Task: estimate the r²SCAN result for hafnium ditelluride (001) in Fd-3m (11.3 Å thick).
Answer: mean NN distance 2.817 angstrom, extent of the slab's atomic coordinates along the surface normal 9.101 angstrom and minimum nearest-neighbour distance 2.756 angstrom

Q: What does PBEsol give for YSc (11-20) in P-6m2 (6.9 Å thick)?
A: The mean NN distance is 3.218 angstrom, the extent of the slab's atomic coordinates along the surface normal is 5.284 angstrom and the minimum nearest-neighbour distance is 3.169 angstrom.

Task: estimate the LDA result for SrCdF4 (11-20) in R-3m (7.9 Å thick).
Answer: theoretical Eg^dir 4.343 eV

Task: estimate the revTPSS result for an isolated sheet of Zr2SSe3 in Cm (3-layer stack) (remark: doubtful).
Answer: IP 5.78 eV

Task: estimate the PBEsol result for GaAlAs2 in P3m1.
Answer: cell volume per atom 23.0 A^3/atom

Q: What does SCAN give for hafnium silicate (010) in Cmmm (13.0 Å thick)?
A: The E_vac − E_CBM is 5.64 eV.

Task: estimate the MACE-MPA-0 (machine-learned potential) result for RuIr (10-10) in P-3m1 (9.4 Å thick).
Answer: surface energy γ 2.78 J m⁻²

Q: What does PBE give for a (111) film of NiSi2 (about 9 Å thick, with Mo for the outermost Si)?
A: The total magnetic moment per atom is 0.46 Bohr magnetons per atom.

Q: What does PBE give for titanium replacing zirconium (6-fold site) in ZrWN2 in P-6 (16.7% Ti doping)?
A: The unit-cell edge length a is 5.262 angstrom, the c is 5.835 angstrom, the average nearest-neighbor distance at the 6-coordinate dopant site is 2.178 angstrom and the change in cell volume per atom is -1.799 %.

Q: What does PBE+D3(BJ) give for SrCaSbI in P4/mmm (remark: doubtful: it includes the strain energy of another functional's geometry)?
A: The enthalpy of formation is -1.35 eV per atom.

Task: estimate the PBEsol result for orthorhombic strontium stannate in Pnma.
Answer: theoretical band gap 1.55 eV
In experiments on it, the optical gap is 4.06 eV (perovskite).

Q: What does PBEsol give for CrSn2 (0001) in P6422 (7.4 Å thick)?
A: The mean NN distance is 2.827 angstrom, the extent of the slab's atomic coordinates along the surface normal is 5.278 angstrom and the minimum nearest-neighbour distance is 2.716 angstrom.

Q: What does PBEsol give for Hf3ZrO8 in P1?
A: The bulk modulus B0 is 218 GPa.

Q: What does PET-OMat-S (machine-learned potential) give for GaAlNAs in P3m1?
A: The cell volume per atom is 17.0 A^3/atom.

Task: estimate the PET-OMAD-S+D3(BJ) (machine-learned potential) result for Na3Cl2I in P-3m1.
Answer: Hill shear modulus 15.25 GPa, E_VRH 38.32 GPa, stiffness matrix element C11 46.12 GPa, stiffness matrix element C12 15.18 GPa, stiffness matrix element C13 18.66 GPa and stiffness matrix element C33 38.68 GPa

Q: What does revTPSS give for LiSi2N3 (110) in Cmc21 (13.8 Å thick)?
A: The IP is 5.45 eV.

Q: What does PBEsol give for C40 tantalum disilicide (0001) (8.8 Å thick) (remark: doubtful: it includes the strain energy of another functional's geometry)?
A: The surface energy γ is 2.66 J m⁻².

Q: What does PBEsol give for the (11-20) surface of Sn2GeSi in R3m (6.4 Å film, hydrogen-capped)?
A: The IP is 4.63 eV.

Q: What does MACE-MPA-0 (machine-learned potential) give for the neutral nitrogen vacancy in Ta2NbN3 in R32 (supercell size: 24 atoms, reference: pure elements)?
A: The defect formation energy is 3.47 eV.

Task: estimate the LDA result for the (0001) surface of beta-Si3N4 in P63/m (7.3 Å film).
Answer: E_vac − E_CBM 4.15 eV
As measured, Si3N4 (amorphous) has an electron affinity of 2.1 eV.

Task: estimate the SevenNet-0 (machine-learned potential) result for the (111) surface of PbF2 in Fm-3m (10.4 Å film).
Answer: surface energy γ 0.22 J m⁻²

Task: estimate the PBE result for silver (111) (9.6 Å thick).
Answer: work function φ 4.50 eV
When it is measured, the work function is 4.6 eV (single crystal, (111) face, UPS secondary electron cutoff).

Task: estimate the PBE+D3(BJ) result for an isolated sheet of TiSn2Se6 in C2/m (2-layer stack).
Answer: cleaving energy 0.41 J m⁻²

Task: estimate the optB88-vdW result for Hf2TiGeO8 in P2.
Answer: cell volume per atom 12.8 A^3/atom